formula, system, theory, remark, result
gas-phase dissociative ionization e⁻ + Ir(Me-amd)(C2H4)2 → Ir(C2H4)2⁺ + Me-amd + 2 e⁻, "Me-amd: N,N'-dimethylacetamidinato", r2SCAN-D4//ωB97X-D3(BJ), not checked against measurements; a ground state's spin is unsure, thermodynamic energy threshold E_thr at 0 K 10.84 eV
Rh(CH2CHCH2)3 + HCOOH → Rh(CH2CHCH2)2(HCOO) + CH3CHCH2 (gas-phase protonolysis), -, PW6B95-D3(BJ)//ωB97X-D3(BJ), the same calculation in ωB97M-V missed its lab check on transition metals' reaction enthalpies, 298 K reaction enthalpy -44.6 kJ/mol
reaction Al(CH3CH(CH2)CH3)2(CH2CHCH2)* → Al(CH3CH(CH2)CH3)2* + CH2CHCH2* on Al/Co-terminated CoAl(110), -, harmonic transition-state theory on RPBE//rev-vdW-DF2, "a bond is so stretched that an adsorbate may be little more than its pieces; the program warned about an electronic state; no saddle, as the path falls straight to the products", log10(kf/s⁻¹) at 200 °C 13.0; log10(kf/s⁻¹) at 300 °C 13.1; log10(kf/s⁻¹) at 400 °C 13.1
Si(110)/SiO2/HfO2 stack, model's 21 Hf atoms bonded to six O in the amorphous HfO2 in a stack, PBEsol on HSE06 geometries, atoms' shifts narrowly missed their lab check; one small model of the interface; the frozen core made Hf's shifts 21% too large in test molecules, "site-averaged Hf 4f XPS binding energy shift from the mean peak position inside the amorphous HfO2 (initial-state approximation) 0.12 eV; minimum Hf 4f binding energy shift without final-state screening, measured from the average line inside the amorphous HfO2 -0.40 eV; maximum initial-state Hf 4f core-level shift relative to the mean line inside the amorphous HfO2 0.58 eV"